With r²SCAN, we obtain for the (10-10) surface of Ir5Co in P-62m (16.1 Å film) (remark: not the ground state; doubtful: it includes the strain energy of another functional's geometry) a γ_surf of 3.03 J m-2.

Calculations on As substituting for Se (site 1 of 2) in Mo2VSe2Te4 in P3m1 (1 in 8) with rVV10 (remark: doubtful: the moment doesn't fit the electron count, so bands are partly filled on this k-mesh) yield a net spin magnetization integrated over the cell of 2.875 μ_B and a max. atomic spin moment ms of 1.074 μ_B.

With HSE06, we obtain for the (001) surface of ZrIr2Si in Cmcm (3.4 Å film) a computed bandgap of 0.00 eV.

Calculations on a substitutional Au impurity at the Ag site (site 1 of 2) in Ag4Pt3 in No. 146 (substituted fraction x = 1/16) with r²SCAN yield a ΔE_sub of -0.04 eV.

Calculations on a neutral Rb vacancy defect (7-fold site) in FeRb2I4 in No. 4 (relative to the pure elements, supercell of 28 atoms) with r²SCAN yield an energy of formation of 3.09 eV.

With r²SCAN, we obtain for Pt2Hf3Sc in No. 26 an E_form of -0.93 eV per atom.

With r2SCAN+SOC, we obtain for the (11-20) surface of AgCu6 in R-3 (6.8 Å film) (remark: doubtful: it includes the strain energy of another functional's geometry) a γ_surf of 1.62 J m-2.

With HSE06, we obtain for GaMg2PN4 in No. 31 an E_form of -0.87 eV per atom.

With HSE06, we obtain for O substituting for N in HfZr2N in R-3m (1 in 7) an electronic DOS in a window of about ±0.4 eV centered on the Fermi energy of 0.679 states/eV per atom.

With mTASK, we obtain for Pt2SSe2Te in P21 a computed bandgap of 1.73 eV.

Calculations on Ga3Al4PAs6 in Cm with r²SCAN yield a lattice constant a of 13.23 angstrom, a lattice constant b of 3.993 angstrom and a c lattice constant of 11.96 angstrom.

Calculations on Pd4PtNb (100) in No. 65 (d_slab = 5.9 Å) with HSE06 (remark: doubtful: it includes the strain energy of another functional's geometry) yield a γ_surf of 1.97 J m-2.